Crystal; Space group; Case; Functional; Remark; Energy relative to the unstrained cell [meV/atom]; Mean in-plane stress, positive in tension [GPa]
ZrSi2N4; R3m; ε_biax = +2.4% in the (0001) plane; GFN1-xTB (tight binding); doubtful: it relaxed to a cell whose proportions differ from the given one's by over 8%; 10.33; 6.609
ordered ZnS0.5Se0.5; Pmn2_1; ε_biax = -0.8% in the (010) plane; GGA-PBEsol; -; 1.055; -1.025